{"compound": "reaction AlH3(N(CH3)3)* → AlH3* + N(CH3)3* on Mo(110) precovered with 2.9 (CH3)3CN per nm²", "system": "surface cell area 1.75 nm²", "method": "harmonic transition-state theory on optB88-vdW//rev-vdW-DF2", "remark": "the same calculation in rev-vdW-DF2 missed its lab check on clean surfaces' barriers; only an estimate, as no saddle converged; may be too fast, as any rise to the separated fragments isn't counted", "log10 of the reactive sticking probability at 300 °C, assuming no blocking by the layer": 0.0}
{"compound": "the reaction HCOOH* → COOH* + H* on Ru(10-15) precovered with 2.2 tmm per nm²", "system": "1.35 nm² cell, tmm: trimethylenemethane", "method": "harmonic transition-state theory on rev-vdW-DF2", "remark": "this method missed its lab check on clean surfaces' barriers; the layer has a lower arrangement that the search missed; the barrier may be too high, as the path starts above the reactants' lowest state; counts from the reactant's rearranged layer; the top may be too high, as its layer is in a higher form than the reactant's; the search may have missed a lower arrangement of the layer; any barrier to entering the layer is left out", "log10 of the reactive sticking probability at 300 °C, assuming no blocking by the layer": 0.0}